1. BaAg₃Sn [I4mm]: r2SCAN meta-GGA imaginary part of the interband dielectric function at 0.5 eV 16, imaginary part of the interband dielectric function at 0.75 eV 43, imaginary part of the interband dielectric function at 1 eV 27, imaginary part of the interband dielectric function at 1.25 eV 21, imaginary part of the interband dielectric function at 1.5 eV 22, imaginary part of the interband dielectric function at 2 eV 20
2. TaAgAu [P4/nmm]: r2SCAN meta-GGA imaginary part of the interband dielectric function at 3 eV 13, imaginary part of the interband dielectric function at 5 eV 8.2
3. Ca₄YSe₅ [I4/m]: r2SCAN+rVV10 imaginary part of the interband dielectric function at 3 eV 0.25, imaginary part of the interband dielectric function at 5 eV 6.8
4. Mg2Pd4Pt2B [I4/mmm]: r2SCAN meta-GGA imaginary part of the interband dielectric function at 0.5 eV 49, imaginary part of the interband dielectric function at 0.75 eV 31, imaginary part of the interband dielectric function at 1 eV 31, imaginary part of the interband dielectric function at 1.25 eV 33, imaginary part of the interband dielectric function at 1.5 eV 47, imaginary part of the interband dielectric function at 2 eV 21
5. Mg₂Rh₂In [Immm]: r2SCAN meta-GGA imaginary part of the interband dielectric function at 0.5 eV 33, imaginary part of the interband dielectric function at 0.75 eV 43, imaginary part of the interband dielectric function at 1 eV 31, imaginary part of the interband dielectric function at 1.25 eV 27, imaginary part of the interband dielectric function at 1.5 eV 21, imaginary part of the interband dielectric function at 2 eV 16
6. Ba₂Pd₃AuIn₄ [P4̄m2]: r2SCAN meta-GGA imaginary part of the interband dielectric function at 3 eV 5.8, imaginary part of the interband dielectric function at 5 eV 5.0
7. NiPtCu [Imm2]: r2SCAN meta-GGA imaginary part of the interband dielectric function at 0.5 eV 87, imaginary part of the interband dielectric function at 0.75 eV 57, imaginary part of the interband dielectric function at 1 eV 36, imaginary part of the interband dielectric function at 1.25 eV 33, imaginary part of the interband dielectric function at 1.5 eV 33, imaginary part of the interband dielectric function at 2 eV 21
8. Ru₉Zn₇Sb₈ [Fm3̄m]: r2SCAN meta-GGA imaginary part of the interband dielectric function at 3 eV 14, imaginary part of the interband dielectric function at 5 eV 14
9. Ti₉In₂Ga [P4/mmm]: r2SCAN meta-GGA imaginary part of the interband dielectric function at 3 eV 14, imaginary part of the interband dielectric function at 5 eV 6.1
10. VCr2Ir5 [Immm]: r2SCAN meta-GGA imaginary part of the interband dielectric function at 3 eV 27, imaginary part of the interband dielectric function at 5 eV 8.5
11. BaNi₃Ge₂ [C2/m]: r2SCAN meta-GGA imaginary part of the interband dielectric function at 0.5 eV 89, imaginary part of the interband dielectric function at 0.75 eV 48, imaginary part of the interband dielectric function at 1 eV 28, imaginary part of the interband dielectric function at 1.25 eV 23, imaginary part of the interband dielectric function at 1.5 eV 17, imaginary part of the interband dielectric function at 2 eV 11
12. HfAgAu₂ [Pmmn]: r2SCAN meta-GGA imaginary part of the interband dielectric function at 3 eV 8.9, imaginary part of the interband dielectric function at 5 eV 11
13. IrIn₆Bi₂ [Amm2]: r2SCAN+rVV10 imaginary part of the interband dielectric function at 3 eV 16, imaginary part of the interband dielectric function at 5 eV 5.1
14. LaPtCu [P-6m2]: r2SCAN meta-GGA imaginary part of the interband dielectric function at 3 eV 14, imaginary part of the interband dielectric function at 5 eV 6.9
15. ScTa₄Mn₅ [P4/mmm]: r2SCAN meta-GGA imaginary part of the interband dielectric function at 0.5 eV 49, imaginary part of the interband dielectric function at 0.75 eV 38, imaginary part of the interband dielectric function at 1 eV 27, imaginary part of the interband dielectric function at 1.25 eV 25, imaginary part of the interband dielectric function at 1.5 eV 25, imaginary part of the interband dielectric function at 2 eV 27
16. Ba2V2O5 [P4/mmm]: r2SCAN+U imaginary part of the interband dielectric function at 0.5 eV 13, imaginary part of the interband dielectric function at 0.75 eV 5.5, imaginary part of the interband dielectric function at 1 eV 2.8, imaginary part of the interband dielectric function at 1.25 eV 1.9, imaginary part of the interband dielectric function at 1.5 eV 1.4, imaginary part of the interband dielectric function at 2 eV 0.45
17. Sc₆Ir₂Ga [Immm]: r2SCAN meta-GGA imaginary part of the interband dielectric function at 3 eV 12, imaginary part of the interband dielectric function at 5 eV 8.9
18. Sr₃Pd₄Ge₂ [C2/m]: r2SCAN meta-GGA imaginary part of the interband dielectric function at 3 eV 7.5, imaginary part of the interband dielectric function at 5 eV 4.8
19. HfTcRhSn [F4̄3m]: r2SCAN meta-GGA imaginary part of the interband dielectric function at 0.5 eV 11, imaginary part of the interband dielectric function at 0.75 eV 8.9, imaginary part of the interband dielectric function at 1 eV 8.8, imaginary part of the interband dielectric function at 1.25 eV 15, imaginary part of the interband dielectric function at 1.5 eV 25, imaginary part of the interband dielectric function at 2 eV 25
20. CaCo₂As₂ [I4/mmm]: r2SCAN meta-GGA imaginary part of the interband dielectric function at 3 eV 8.0, imaginary part of the interband dielectric function at 5 eV 8.3
21. BaSr₃Mg₈ [P3m1]: r2SCAN meta-GGA imaginary part of the interband dielectric function at 0.5 eV 87, imaginary part of the interband dielectric function at 0.75 eV 62, imaginary part of the interband dielectric function at 1 eV 45, imaginary part of the interband dielectric function at 1.25 eV 26, imaginary part of the interband dielectric function at 1.5 eV 16, imaginary part of the interband dielectric function at 2 eV 6.3
22. ScWB4 [Immm]: r2SCAN meta-GGA imaginary part of the interband dielectric function at 0.5 eV 52, imaginary part of the interband dielectric function at 0.75 eV 30, imaginary part of the interband dielectric function at 1 eV 21, imaginary part of the interband dielectric function at 1.25 eV 17, imaginary part of the interband dielectric function at 1.5 eV 15, imaginary part of the interband dielectric function at 2 eV 18
23. YScS [Pmmn]: r2SCAN meta-GGA imaginary part of the interband dielectric function at 0.5 eV 54, imaginary part of the interband dielectric function at 0.75 eV 35, imaginary part of the interband dielectric function at 1 eV 23, imaginary part of the interband dielectric function at 1.25 eV 21, imaginary part of the interband dielectric function at 1.5 eV 18, imaginary part of the interband dielectric function at 2 eV 10
24. SrMg₂Ir₂ [I4/mmm]: r2SCAN meta-GGA imaginary part of the interband dielectric function at 0.5 eV 40, imaginary part of the interband dielectric function at 0.75 eV 38, imaginary part of the interband dielectric function at 1 eV 27, imaginary part of the interband dielectric function at 1.25 eV 20, imaginary part of the interband dielectric function at 1.5 eV 17, imaginary part of the interband dielectric function at 2 eV 26